{"compound": "ilmenite-type ZnSiO3", "system": "Ag at the Zn position (AgZn), 1 in 8", "method": "mBEEF", "net spin moment of the cell [μB]": 1, "largest spin moment on one atom [μB]": 0.476}
{"compound": "D019 MoCo3", "space_group": "P63/mmc", "method": "r2SCAN", "net spin moment of the cell [μB]": 11.66, "largest spin moment on one atom [μB]": 0.825}
{"compound": "BaN6", "space_group": "P21/m", "system": "Ge at the N position (GeN) (site 5 of 6), 1 in 48", "method": "HLE16", "net spin moment of the cell [μB]": 1, "largest spin moment on one atom [μB]": 0.747}
{"compound": "VPd9Sn2", "space_group": "P4/mmm", "system": "In at the Sn position (In_Sn), 1 in 4", "method": "r2SCAN+D3(BJ)-ATM", "remark": "doubtful", "net spin moment of the cell [μB]": 2.408}
{"compound": "YSc7N8", "space_group": "P4/mmm", "system": "C at the N position (CN) (site 3 of 5), 6.25% C", "method": "HSE06", "remark": "doubtful", "net spin moment of the cell [μB]": 0.333, "largest spin moment on one atom [μB]": 0.158}
{"compound": "NbAs2", "space_group": "C2/m", "system": "Cr at the Nb position (CrNb), 10% Cr", "method": "PBEsol", "remark": "doubtful", "net spin moment of the cell [μB]": 0.416, "largest spin moment on one atom [μB]": 0.413}
{"compound": "HfS2", "space_group": "I41/amd", "system": "As at the S position (AsS), 1 in 16", "method": "r2SCAN", "remark": "doubtful", "net spin moment of the cell [μB]": 0.444, "largest spin moment on one atom [μB]": 0.145}
{"compound": "MnFe2Al", "space_group": "I4/mmm", "system": "Ge at the Al position (GeAl), 1 in 8", "method": "PBEsol", "remark": "doubtful", "net spin moment of the cell [μB]": 0.474, "largest spin moment on one atom [μB]": 2.267}
{"compound": "CaZnAsCl", "system": "Se at the Cl position (SeCl) in a sheet, 1 in 8", "method": "PBEsol", "remark": "doubtful: the moment doesn't fit the electron count, so bands are partly filled on this k-mesh", "net spin moment of the cell [μB]": 0.546, "largest spin moment on one atom [μB]": 0.048}
{"compound": "NaInSeTe", "space_group": "Cc", "system": "Sb at the Te position (SbTe), 1 in 8", "method": "r2SCAN", "net spin moment of the cell [μB]": 0.999, "largest spin moment on one atom [μB]": 0.292}
{"compound": "Ni2CuAl3", "space_group": "P4/mmm", "system": "Mn at the Cu position (MnCu), 1 in 4", "method": "PBEsol", "remark": "doubtful", "net spin moment of the cell [μB]": 1.706}
{"compound": "Mn2FeAl", "space_group": "F-43m", "system": "neutral Mn antisite on the Fe site (MnFe), 32-atom cell", "method": "r2SCAN+rVV10", "remark": "doubtful: a reported test of magnetic order or of stability may not show what is said of it", "net spin moment of the cell [μB]": 73.4, "largest spin moment on one atom [μB]": 3.571}
{"compound": "pseudo-hollandite TlCr5S8", "system": "neutral Cr vacancy (VCr) (site 3 of 3), 28-atom cell", "method": "SCAN+rVV10", "remark": "not the ground state", "net spin moment of the cell [μB]": 24, "largest spin moment on one atom [μB]": 2.947}
{"compound": "Mo4S5SeTe2", "space_group": "Pm", "system": "neutral S vacancy (VS) (site 3 of 5), 24-atom cell", "method": "rVV10", "remark": "doubtful", "net spin moment of the cell [μB]": 0.123, "largest spin moment on one atom [μB]": 0.048}
{"compound": "SnBr2", "space_group": "P63/m", "system": "neutral interstitial Br (Br_i), 36-atom cell", "method": "LDA", "net spin moment of the cell [μB]": 1, "largest spin moment on one atom [μB]": 0.190}
{"compound": "Ca4IrO6", "space_group": "R-3c", "system": "Ba at the Ca position (BaCa) (6-fold site), 1 in 16", "method": "r2SCAN", "net spin moment of the cell [μB]": 4, "largest spin moment on one atom [μB]": 0.629}
{"compound": "Ba2SrNBi", "space_group": "P2/m", "system": "Sn at the Bi position (SnBi), 1 in 6", "method": "HSE06", "remark": "doubtful", "net spin moment of the cell [μB]": 0.250, "largest spin moment on one atom [μB]": 0.046}
{"compound": "beta′-MoO3", "space_group": "P21/c", "system": "Cu at the Mo position (CuMo) (site 2 of 2), 1 in 8", "method": "PBEsol", "net spin moment of the cell [μB]": 3, "largest spin moment on one atom [μB]": 1.036}
{"compound": "CsK2InCl6", "space_group": "R3", "system": "Sr substituting for K (site 2 of 2), 1 in 6", "method": "r2SCAN+D3(BJ)", "net spin moment of the cell [μB]": 1, "largest spin moment on one atom [μB]": 0.358}
{"compound": "KIBr2", "space_group": "R-3m", "system": "Te at the Br position (TeBr), 1 in 14", "method": "PBEsol", "net spin moment of the cell [μB]": 1, "largest spin moment on one atom [μB]": 0.357}
{"compound": "scheelite-type ScVO4", "space_group": "I41/a", "system": "Re substituting for V, 1 in 8", "method": "LAK", "net spin moment of the cell [μB]": 2, "largest spin moment on one atom [μB]": 1.555}
{"compound": "Sr2Sb2O7 weberite", "system": "N at the O position (NO) (site 2 of 3), 1 in 28", "method": "PBEsol", "net spin moment of the cell [μB]": 1, "largest spin moment on one atom [μB]": 0.668}
{"compound": "B-V2O5", "space_group": "C2/c", "system": "Hf at the vanadium position (Hf_V), 25% Hf", "method": "TASK", "net spin moment of the cell [μB]": 1, "largest spin moment on one atom [μB]": 0.478}
{"compound": "Na2LiTaS4", "space_group": "P-42m", "system": "Mo substituting for Ta, 1 in 4", "method": "AM05", "net spin moment of the cell [μB]": 1, "largest spin moment on one atom [μB]": 0.633}